Computed values

## trigonal AlPSiS (space group P3m1, No. 156)
PET-OMat-S+D3(BJ) (machine-learned potential) results
atomic volume: 20.3 Å³ per atom

## hexagonal Hf<sub>3</sub>RhCo<sub>2</sub>Al<sub>3</sub> intermetallic (space group P-62m, No. 189)
SevenNet-0 (machine-learned potential) results
atomic volume: 16.1 Å³ per atom

## orthorhombic TiPtAu<sub>7</sub> intermetallic (space group Imm2, No. 44)
r2SCAN results
atomic volume: 17.2 Å³ per atom

## monoclinic calcium gold phosphide Ca<sub>2</sub>AuP (space group Cm, No. 8)
PET-OMat-S (machine-learned potential) results
atomic volume: 27.4 Å³ per atom

## tetragonal Rh<sub>8</sub>Cu intermetallic (space group I4/mmm, No. 139)
r2SCAN+D3(BJ) results
atomic volume: 13.4 Å³ per atom

## orthorhombic Si<sub>2</sub>GeSn (space group Fmm2, No. 42)
PBEsol results
atomic volume: 25.3 Å³ per atom

## monoclinic rubidium zinc indium arsenide RbZnInAs<sub>2</sub> (space group C2/m, No. 12)
PET-OMAD-S (machine-learned potential) results
atomic volume: 28.5 Å³ per atom

## monoclinic Cu<sub>3</sub>AuAg<sub>6</sub> intermetallic (space group C2, No. 5)
EAM (force field) results
atomic volume: 15.7 Å³ per atom

## tetragonal GaNa<sub>2</sub>BO<sub>4</sub> (space group I-4, No. 82)
PBEsol results
atomic volume: 10.7 Å³ per atom

## orthorhombic scandium palladium silicide ScPdSi (space group Pnma, No. 62)
r2SCAN results
atomic volume: 16.5 Å³ per atom

## monoclinic TiZr<sub>3</sub>Se<sub>2</sub>Te<sub>6</sub> (space group P2/m, No. 10)
r2SCAN+D3(BJ) results
atomic volume: 28.9 Å³ per atom

## Co4MnAlGa2 (space group P4/mmm)
SevenNet-0 (machine-learned potential) results
atomic volume: 11.8 Å³ per atom

## tetragonal calcium magnesium fluoride CaMgF<sub>4</sub> (space group I4<sub>1</sub>md, No. 109)
r2SCAN results
atomic volume: 13.3 Å³ per atom

## tetragonal barium magnesium gold silicide BaMg<sub>2</sub>AuSi (space group I4mm, No. 107)
PBEsol results
atomic volume: 23.8 Å³ per atom

## Fe5CoPd3Pt (space group Pmm2)
r2SCAN results
atomic volume: 13.4 Å³ per atom

## Sr3CoC3PN2 (space group Pm)
r2SCAN results
atomic volume: 19.2 Å³ per atom

## RhAl2 (space group I4/mmm)
r2SCAN results
atomic volume: 13.9 Å³ per atom

## tetragonal Hf<sub>4</sub>TiZn<sub>5</sub> intermetallic (space group P4/mmm, No. 123)
PBEsol results
atomic volume: 16.8 Å³ per atom

## monoclinic indium tin iodide InSnI<sub>3</sub> (space group C2/m, No. 12)
PET-OMAD-S+D3(BJ) (machine-learned potential) results
remark: doubtful: it relaxed to a cell whose proportions differ from the given one's by over 8%
atomic volume: 35.2 Å³ per atom

## trigonal Pt<sub>7</sub>Ag<sub>2</sub> intermetallic (space group P-31m, No. 162)
r2SCAN results
atomic volume: 15.6 Å³ per atom

## monoclinic RhSbS<sub>3</sub> (space group P2<sub>1</sub>/m, No. 11)
PET-MAD-S 1.6+D3(BJ) (machine-learned potential) results
atomic volume: 20.2 Å³ per atom

## Rb2LiRhH6 (space group P-3m1)
PET-OMat-S (machine-learned potential) results
atomic volume: 15.7 Å³ per atom

## monoclinic NaK<sub>2</sub>H<sub>3</sub>Cl<sub>6</sub> (space group C2/m, No. 12)
r2SCAN results
atomic volume: 27.8 Å³ per atom

## Zn5SeTe4 (space group I-4)
PBEsol results
atomic volume: 26.7 Å³ per atom